Relaxed structures from a DFT study of the etch step (*Si)SiF3 + *Ge-F → *Si-*Ge + SiF4(g), where the two that stay were already bonded before the step (SiF4 leaving, with a neighbour's F; once the site has reacted with 2 F2) on Si0.5Ge0.5(100)-(2×1), with one F on each dimer atom

They can include metastable forms, forms that only their symmetry keeps from distorting, and reference structures, such as a clean host or a free molecule. Many lattices were held, and may come from another functional. Learned potentials proposed many of the starting structures, and made any amorphous part.

A slab (12 F, 28 Ge, 16 H and 28 Si atoms), relaxed in r2SCAN+rVV10 with the first 32 atoms held:
84
Lattice="11.0667 0 0 0 11.0667 0 0 0 27.5" pbc="T T F"
H 3.6 0.84 6.01
H 9.12 0.84 6.01
H 4.7 1.92 6.02
H 10.26 1.95 6.04
H 0.81 3.58 6.04
H 6.37 3.6 6.02
H 1.93 4.68 6.03
H 7.48 4.72 6.05
H 9.13 6.33 6.04
H 3.58 6.37 6
H 4.72 7.49 6.04
H 10.24 7.5 6.04
H 0.83 9.1 6.05
H 6.34 9.12 6.04
H 1.93 10.23 6.02
H 7.47 10.22 6.02
Ge 2.77 0 6.96
Ge 8.3 0 6.96
Si 0 2.77 6.96
Ge 5.53 2.77 6.96
Ge 2.77 5.53 6.96
Si 8.3 5.53 6.96
Si 0 8.3 6.96
Si 5.53 8.3 6.96
Si 1.38 1.38 8.34
Ge 6.92 1.38 8.34
Si 4.15 4.15 8.34
Ge 9.68 4.15 8.34
Si 1.38 6.92 8.34
Si 6.92 6.92 8.34
Ge 4.15 9.68 8.34
Ge 9.68 9.68 8.34
Si 2.72 2.807 9.657
Si 0.038 5.536 9.729
Ge 5.535 5.532 9.728
Ge 2.739 8.279 9.748
Si 8.281 8.287 9.686
Si 5.55 11.049 9.687
Ge 11.06 0.04 9.766
Ge 8.328 2.736 9.795
Ge 4.165 1.426 10.956
Si 1.348 4.094 11.114
Si 6.947 4.172 11.08
Ge 9.695 6.963 11.08
Ge 6.891 9.644 11.098
Si 1.403 9.72 11.084
Si 9.69 1.367 11.235
Ge 4.137 6.91 11.218
Si 2.844 0.002 12.305
Ge 5.529 2.804 12.412
Si 8.291 5.545 12.395
Ge 0.013 8.437 12.527
Si 0.026 2.723 12.572
Ge 2.684 5.466 12.589
Si 5.555 8.298 12.586
Ge 8.255 11.024 12.589
Si 1.56 1.308 13.743
Si 6.883 6.784 13.835
Si 4.181 9.808 13.779
Ge 6.816 1.402 13.949
Ge 9.652 4.19 13.867
Ge 4.171 4.111 13.982
Ge 1.25 6.905 13.962
Si 9.568 9.608 13.997
F 0.928 0.063 14.599
Ge 3.275 2.18 15.147
Ge 7.734 3.333 15.109
Ge 8.697 7.664 15.075
Ge 2.849 8.326 15.086
Si 5.013 0.44 15.169
Si 6.001 5.071 15.15
Si 10.489 5.988 15.183
F 10.107 1.417 15.562
F 4.065 7.198 15.688
Si 9.782 10.957 15.891
F 8.297 11.007 16.439
F 2.233 9.077 16.519
F 5.35 11.014 16.642
F 2.707 2.572 16.75
F 5.781 5.402 16.688
F 10.846 5.601 16.684
F 8.276 8.114 16.714
F 8.132 3.016 16.78
F 10.736 10.469 17.03

A slab (12 F, 28 Ge, 16 H and 28 Si atoms), relaxed in r2SCAN+rVV10 with the first 32 atoms held:
84
Lattice="11.0667 0 0 0 11.0667 0 0 0 27.5" pbc="T T F"
H 3.6 0.84 6.01
H 9.12 0.84 6.01
H 4.7 1.92 6.02
H 10.26 1.95 6.04
H 0.81 3.58 6.04
H 6.37 3.6 6.02
H 1.93 4.68 6.03
H 7.48 4.72 6.05
H 9.13 6.33 6.04
H 3.58 6.37 6
H 4.72 7.49 6.04
H 10.24 7.5 6.04
H 0.83 9.1 6.05
H 6.34 9.12 6.04
H 1.93 10.23 6.02
H 7.47 10.22 6.02
Ge 2.77 0 6.96
Ge 8.3 0 6.96
Si 0 2.77 6.96
Ge 5.53 2.77 6.96
Ge 2.77 5.53 6.96
Si 8.3 5.53 6.96
Si 0 8.3 6.96
Si 5.53 8.3 6.96
Si 1.38 1.38 8.34
Ge 6.92 1.38 8.34
Si 4.15 4.15 8.34
Ge 9.68 4.15 8.34
Si 1.38 6.92 8.34
Si 6.92 6.92 8.34
Ge 4.15 9.68 8.34
Ge 9.68 9.68 8.34
Si 2.719 2.806 9.657
Si 0.037 5.535 9.73
Ge 5.535 5.533 9.727
Ge 2.741 8.28 9.748
Si 8.281 8.287 9.686
Si 5.55 11.047 9.687
Ge 11.06 0.04 9.765
Ge 8.329 2.738 9.795
Ge 4.167 1.425 10.953
Si 1.348 4.094 11.116
Si 6.948 4.174 11.079
Ge 9.696 6.964 11.082
Ge 6.89 9.643 11.1
Si 1.407 9.723 11.082
Si 9.693 1.37 11.235
Ge 4.137 6.909 11.22
Si 2.849 0.003 12.305
Ge 5.532 2.802 12.408
Si 8.292 5.543 12.399
Ge 0.022 8.437 12.524
Si 0.028 2.721 12.576
Ge 2.685 5.465 12.591
Si 5.558 8.295 12.59
Ge 8.257 11.028 12.585
Si 1.561 1.301 13.746
Si 6.881 6.777 13.843
Si 4.184 9.807 13.78
Ge 6.819 1.404 13.949
Ge 9.653 4.186 13.872
Ge 4.169 4.103 13.977
Ge 1.256 6.909 13.967
Si 9.568 9.604 13.984
F 0.93 0.05 14.595
Ge 3.278 2.173 15.148
Ge 7.734 3.331 15.118
Ge 8.702 7.661 15.07
Ge 2.856 8.328 15.096
Si 5.019 0.436 15.168
Si 5.993 5.064 15.153
Si 10.492 5.988 15.181
F 10.111 1.411 15.546
F 4.072 7.201 15.697
Si 9.774 10.953 15.876
F 8.281 11.016 16.403
F 2.237 9.078 16.528
F 5.358 11.007 16.639
F 5.76 5.388 16.69
F 10.843 5.612 16.687
F 8.314 8.134 16.711
F 2.719 2.575 16.752
F 8.135 3.004 16.786
F 10.711 10.465 17.028

A slab (12 F, 28 Ge, 16 H and 28 Si atoms), relaxed in r2SCAN+rVV10 with the first 32 atoms held:
84
Lattice="11.0667 0 0 0 11.0667 0 0 0 27.5" pbc="T T F"
H 3.6 0.84 6.01
H 9.12 0.84 6.01
H 4.7 1.92 6.02
H 10.26 1.95 6.04
H 0.81 3.58 6.04
H 6.37 3.6 6.02
H 1.93 4.68 6.03
H 7.48 4.72 6.05
H 9.13 6.33 6.04
H 3.58 6.37 6
H 4.72 7.49 6.04
H 10.24 7.5 6.04
H 0.83 9.1 6.05
H 6.34 9.12 6.04
H 1.93 10.23 6.02
H 7.47 10.22 6.02
Ge 2.77 0 6.96
Ge 8.3 0 6.96
Si 0 2.77 6.96
Ge 5.53 2.77 6.96
Ge 2.77 5.53 6.96
Si 8.3 5.53 6.96
Si 0 8.3 6.96
Si 5.53 8.3 6.96
Si 1.38 1.38 8.34
Ge 6.92 1.38 8.34
Si 4.15 4.15 8.34
Ge 9.68 4.15 8.34
Si 1.38 6.92 8.34
Si 6.92 6.92 8.34
Ge 4.15 9.68 8.34
Ge 9.68 9.68 8.34
Si 2.733 2.791 9.665
Si 0.046 5.524 9.692
Ge 5.538 5.534 9.722
Ge 2.739 8.29 9.746
Si 8.274 8.293 9.688
Si 5.529 11.055 9.729
Ge 11.063 0.041 9.769
Ge 8.337 2.74 9.791
Ge 4.085 1.38 11.049
Ge 9.693 6.915 11.017
Si 1.385 4.132 11.076
Si 6.934 4.16 11.072
Si 1.378 9.695 11.096
Ge 6.935 9.685 11.135
Si 9.715 1.396 11.233
Ge 4.158 6.933 11.202
Ge 5.556 2.765 12.412
Si 8.269 5.563 12.378
Si 0.056 2.806 12.518
Ge 11.058 8.328 12.482
Si 2.687 11.052 12.456
Ge 2.753 5.458 12.567
Si 5.552 8.342 12.581
Ge 8.384 11.011 12.638
Ge 9.675 4.235 13.831
Si 4.169 9.823 13.816
Ge 6.892 1.392 13.944
Si 1.475 1.462 13.862
Ge 1.333 6.885 13.936
Si 6.908 6.876 13.857
Ge 4.275 4.154 13.967
Si 9.921 9.79 14.04
Ge 8.921 7.813 14.618
F 0.549 0.799 15.006
Si 5.051 0.478 15.146
Ge 3.345 2.251 15.134
Ge 7.797 3.338 15.096
Si 10.522 6.052 15.111
Ge 2.873 8.319 15.124
Si 6.095 5.112 15.161
F 4.062 7.22 15.82
F 2.156 9.079 16.509
F 8.262 0.145 16.587
F 5.404 11.056 16.634
F 5.856 5.416 16.704
F 10.707 5.752 16.665
F 2.835 2.637 16.763
F 8.258 3.019 16.756
F 7.375 8.877 17.009
Si 8.098 10.101 17.68
F 9.51 9.635 18.147
F 7.276 10.626 18.888

A slab (8 F, 28 Ge, 16 H and 27 Si atoms), relaxed in r2SCAN+rVV10 with the first 32 atoms held:
79
Lattice="11.0667 0 0 0 11.0667 0 0 0 27.5" pbc="T T F"
H 3.6 0.84 6.01
H 9.12 0.84 6.01
H 4.7 1.92 6.02
H 10.26 1.95 6.04
H 0.81 3.58 6.04
H 6.37 3.6 6.02
H 1.93 4.68 6.03
H 7.48 4.72 6.05
H 9.13 6.33 6.04
H 3.58 6.37 6
H 4.72 7.49 6.04
H 10.24 7.5 6.04
H 0.83 9.1 6.05
H 6.34 9.12 6.04
H 1.93 10.23 6.02
H 7.47 10.22 6.02
Ge 2.77 0 6.96
Ge 8.3 0 6.96
Si 0 2.77 6.96
Ge 5.53 2.77 6.96
Ge 2.77 5.53 6.96
Si 8.3 5.53 6.96
Si 0 8.3 6.96
Si 5.53 8.3 6.96
Si 1.38 1.38 8.34
Ge 6.92 1.38 8.34
Si 4.15 4.15 8.34
Ge 9.68 4.15 8.34
Si 1.38 6.92 8.34
Si 6.92 6.92 8.34
Ge 4.15 9.68 8.34
Ge 9.68 9.68 8.34
Si 2.728 2.797 9.663
Si 0.053 5.519 9.694
Ge 5.536 5.529 9.728
Si 8.277 8.293 9.684
Si 5.532 11.062 9.709
Ge 11.059 0.045 9.763
Ge 8.326 2.736 9.804
Ge 2.753 8.277 9.751
Ge 4.111 1.397 11.021
Ge 9.679 6.898 11.014
Si 1.375 4.122 11.09
Si 6.936 4.168 11.091
Si 1.396 9.713 11.067
Ge 6.899 9.661 11.112
Si 9.714 1.384 11.245
Ge 4.161 6.914 11.232
Ge 5.531 2.786 12.422
Si 8.27 5.567 12.393
Ge 0.031 8.347 12.437
Si 2.749 11.05 12.397
Si 0.028 2.809 12.539
Ge 2.71 5.465 12.595
Si 5.585 8.307 12.608
Ge 8.311 11.028 12.638
Si 1.418 1.348 13.791
Si 9.343 9.181 13.765
Si 4.175 9.795 13.798
Ge 9.663 4.265 13.858
Si 7.046 6.926 13.879
Ge 6.83 1.398 13.977
Ge 4.21 4.126 14
Ge 1.233 6.876 13.956
F 0.42 0.379 14.627
Ge 7.77 3.35 15.086
Si 6.075 5.149 15.134
Ge 2.813 8.323 15.083
Si 4.994 0.448 15.167
Ge 3.242 2.183 15.151
Si 10.411 6.109 15.208
Ge 8.639 7.84 15.579
F 3.975 7.244 15.845
F 2.081 9.179 16.409
F 10.886 5.593 16.647
F 5.348 11.042 16.648
F 8.237 2.983 16.734
F 5.85 5.461 16.679
F 2.748 2.573 16.78

A slab (8 F, 28 Ge, 16 H and 27 Si atoms), relaxed in r2SCAN+rVV10 with the first 32 atoms held:
79
Lattice="11.0667 0 0 0 11.0667 0 0 0 27.5" pbc="T T F"
H 3.6 0.84 6.01
H 9.12 0.84 6.01
H 4.7 1.92 6.02
H 10.26 1.95 6.04
H 0.81 3.58 6.04
H 6.37 3.6 6.02
H 1.93 4.68 6.03
H 7.48 4.72 6.05
H 9.13 6.33 6.04
H 3.58 6.37 6
H 4.72 7.49 6.04
H 10.24 7.5 6.04
H 0.83 9.1 6.05
H 6.34 9.12 6.04
H 1.93 10.23 6.02
H 7.47 10.22 6.02
Ge 2.77 0 6.96
Ge 8.3 0 6.96
Si 0 2.77 6.96
Ge 5.53 2.77 6.96
Ge 2.77 5.53 6.96
Si 8.3 5.53 6.96
Si 0 8.3 6.96
Si 5.53 8.3 6.96
Si 1.38 1.38 8.34
Ge 6.92 1.38 8.34
Si 4.15 4.15 8.34
Ge 9.68 4.15 8.34
Si 1.38 6.92 8.34
Si 6.92 6.92 8.34
Ge 4.15 9.68 8.34
Ge 9.68 9.68 8.34
Si 2.727 2.798 9.663
Si 0.051 5.519 9.692
Ge 5.535 5.531 9.728
Si 8.275 8.294 9.684
Si 5.532 11.06 9.706
Ge 11.059 0.046 9.764
Ge 8.327 2.737 9.806
Ge 2.754 8.277 9.752
Ge 4.113 1.399 11.016
Ge 9.679 6.899 11.012
Si 1.374 4.125 11.09
Si 6.937 4.173 11.092
Si 1.395 9.712 11.068
Ge 6.9 9.665 11.112
Si 9.716 1.385 11.249
Ge 4.162 6.917 11.235
Ge 5.53 2.788 12.418
Si 8.272 5.571 12.396
Ge 0.027 8.348 12.436
Si 2.75 11.054 12.393
Si 0.03 2.812 12.542
Ge 2.707 5.47 12.598
Si 5.589 8.311 12.608
Ge 8.313 11.028 12.64
Si 1.423 1.352 13.794
Si 9.344 9.182 13.772
Si 4.176 9.8 13.794
Ge 9.667 4.271 13.862
Si 7.057 6.938 13.883
Ge 6.834 1.404 13.97
Ge 4.212 4.128 13.996
Ge 1.233 6.885 13.96
F 0.428 0.382 14.631
Ge 7.77 3.357 15.082
Si 6.076 5.158 15.129
Ge 2.819 8.327 15.084
Si 5.005 0.448 15.164
Ge 3.251 2.182 15.152
Si 10.414 6.113 15.213
Ge 8.647 7.849 15.596
F 3.992 7.229 15.805
F 2.126 9.161 16.444
F 5.371 11.031 16.639
F 8.23 2.965 16.727
F 5.849 5.466 16.675
F 10.887 5.59 16.651
F 2.766 2.571 16.784

A slab (8 F, 28 Ge, 16 H and 27 Si atoms), relaxed in r2SCAN+rVV10 with the first 32 atoms held:
79
Lattice="11.0667 0 0 0 11.0667 0 0 0 27.5" pbc="T T F"
H 3.6 0.84 6.01
H 9.12 0.84 6.01
H 4.7 1.92 6.02
H 10.26 1.95 6.04
H 0.81 3.58 6.04
H 6.37 3.6 6.02
H 1.93 4.68 6.03
H 7.48 4.72 6.05
H 9.13 6.33 6.04
H 3.58 6.37 6
H 4.72 7.49 6.04
H 10.24 7.5 6.04
H 0.83 9.1 6.05
H 6.34 9.12 6.04
H 1.93 10.23 6.02
H 7.47 10.22 6.02
Ge 2.77 0 6.96
Ge 8.3 0 6.96
Si 0 2.77 6.96
Ge 5.53 2.77 6.96
Ge 2.77 5.53 6.96
Si 8.3 5.53 6.96
Si 0 8.3 6.96
Si 5.53 8.3 6.96
Si 1.38 1.38 8.34
Ge 6.92 1.38 8.34
Si 4.15 4.15 8.34
Ge 9.68 4.15 8.34
Si 1.38 6.92 8.34
Si 6.92 6.92 8.34
Ge 4.15 9.68 8.34
Ge 9.68 9.68 8.34
Si 2.728 2.797 9.662
Si 0.054 5.518 9.692
Ge 5.537 5.529 9.728
Si 8.277 8.293 9.684
Si 5.532 11.062 9.709
Ge 11.059 0.045 9.763
Ge 8.326 2.736 9.804
Ge 2.753 8.278 9.751
Ge 4.111 1.398 11.02
Ge 9.68 6.897 11.012
Si 1.375 4.122 11.089
Si 6.936 4.169 11.092
Si 1.394 9.713 11.067
Ge 6.898 9.661 11.112
Si 9.714 1.384 11.246
Ge 4.162 6.915 11.231
Ge 5.53 2.787 12.422
Si 8.271 5.568 12.392
Ge 0.028 8.346 12.435
Si 2.748 11.05 12.397
Si 0.027 2.811 12.538
Ge 2.711 5.465 12.593
Si 5.585 8.308 12.608
Ge 8.31 11.027 12.64
Si 1.417 1.349 13.79
Si 9.344 9.181 13.77
Si 4.175 9.795 13.798
Ge 9.664 4.267 13.859
Si 7.051 6.932 13.878
Ge 6.829 1.398 13.976
Ge 4.211 4.128 14
Ge 1.233 6.876 13.952
F 0.416 0.382 14.623
Ge 7.772 3.351 15.085
Si 6.079 5.152 15.132
Ge 2.803 8.332 15.081
Si 4.993 0.45 15.166
Ge 3.239 2.185 15.151
Si 10.414 6.111 15.209
Ge 8.642 7.843 15.589
F 3.949 7.269 15.883
F 2.042 9.213 16.376
F 10.891 5.593 16.646
F 5.348 11.043 16.647
F 8.24 2.984 16.732
F 5.849 5.469 16.676
F 2.743 2.573 16.78
